Calculated properties

Formula; Symmetry; System; Theory; Volume per atom [Å^3/atom]
MgZrGa6; C2/m; ordered, space group C2/m; PBEsol; 17